{"compound": "wurtzite zinc oxide", "system": "O vacancy (VO), charge +1, spin 1/2, about C3v symmetry, nucleus: Zn with 4 O at 1.96 to 2.00 Å, 3.17 Å from the atom with the most spin, mean of 6 alike", "method": "HSE06", "remark": "this charge is never the stable one; the isotropic part lacks core polarization", "principal ⁶⁷Zn hyperfine value (smallest in size) [MHz]": 2.17, "principal ⁶⁷Zn hyperfine value (middle in size) [MHz]": 2.34, "principal ⁶⁷Zn hyperfine value (largest in size) [MHz]": 2.97}